{"formula": "orthorhombic GdNiO₃", "xc": "r2SCAN", "energy to give off O2 [eV per molecule]": 2.67, "mass that the first step gives off as O2 [%]": 3.0}
{"formula": "TiP₂", "sg": "Pnma", "case": "non-spin-polarized", "xc": "r2SCAN", "density [g/cm³]": 4.28, "cohesive energy [eV/atom]": 4.70, "states at Fermi level [per eV per atom]": 0.20, "experiment": "TiP2 (phase not stated): density = 4.272 g/cm³ (X-ray)"}
{"formula": "CsLiAs₂O₆", "sg": "P1", "xc": "DD-r2SCANH with spin-orbit coupling", "theoretical band gap [eV]": 7.6}
{"formula": "Y₂BiO₃Br₃", "sg": "P2₁/m", "xc": "r2SCAN+rVV10", "density [g/cm³]": 6.09, "energy above competing phases [meV/atom]": -12, "cohesive energy [eV/atom]": 5.31}